Simulation summary

- α-Al2O3 [R-3c], O(i)–La(Al) complex, charge +2, spin 1, about C1 symmetry, nucleus: Al with 5 O at 1.78 to 2.02 Å, 2.26 Å from the atom with the most spin: HSE06 (remark: the isotropic part lacks core polarization) isotropic ²⁷Al hyperfine coupling a -10.2 MHz, axial ²⁷Al hyperfine coupling b (A∥ = a + 2b) 0.28 MHz
- AlN, Y(Al)–Ti(Al) complex, charge -1, spin 1, about Cs symmetry, nucleus: Al with 4 N at 1.81 to 1.92 Å, 3.32 Å from the atom with the most spin, mean of 2 alike: HSE06 (remark: the isotropic part lacks core polarization) isotropic ²⁷Al hyperfine coupling a 8.82 MHz, axial ²⁷Al hyperfine coupling b (A∥ = a + 2b) 0.64 MHz